First-principles data

crystal; system; theory; remark; result
(2×1) phase of H-covered Si(001); reaction SiH3(g) + H* → SiH4(g) (abstraction by a radical) at a surface Si atom, 2.36 nm² surface cell; r2SCAN+rVV10; "this method missed its lab check on barriers; a barrierless path may exist"; "forward reaction barrier from the adsorbed state 0.06 eV; saddle-point energy relative to the separated reactants -0.14 eV; reverse reaction barrier relative to the adsorbed product state 0.57 eV; effective energy barrier including the desorption step (largest climb from any state to any later state) 0.22 eV"
methylated amorphous SiO₂ with 2.8 Si-CH₃/nm² and 1.4 OH/nm² (model of SiOCH); reaction O-H* + SiMe3(NMe2) → O-SiMe3* + HNMe2 (SiMe3(NMe2) = (dimethylamino)trimethylsilane), 1.45 nm² supercell; HSE06-D3(BJ)//r2SCAN+rVV10; "not checked against measurements; one patch of a glass that a learned potential made; the slab may have a lower form"; "adsorbed-product state energy with respect to the isolated reactants -1.53 eV; ΔE, separated reactants → separated products -1.07 eV; reaction energy for desorption of the gaseous product 0.46 eV"
clean (100)-oriented TiN surface; "MoCl5 adsorbed on a full inhibitor layer of pyrrole (bound by pyrrole → C4H4N* + ½ H2; 3.9 per nm²), 1.78 nm² supercell"; transition-state theory on rev-vdW-DF2//r2SCAN+rVV10; "not checked against measurements; with estimated vibrations"; "Arrhenius parameter E_a of molecular desorption at 400 °C 1.52 eV; 250 °C rate constant for desorption as the intact molecule, as log10(k/s⁻¹) 4.6; 400 °C rate constant for desorption as the intact molecule, as log10(k/s⁻¹) 7.9; 550 °C rate constant for desorption as the intact molecule, as log10(k/s⁻¹) 9.9"
gas-phase fragmentation [Se(SH)]⁻ → [SH]⁻ + Se; -; ωB97M-V//ωB97X-D3(BJ); not checked against measurements; E_diss at 0 K 2.34 eV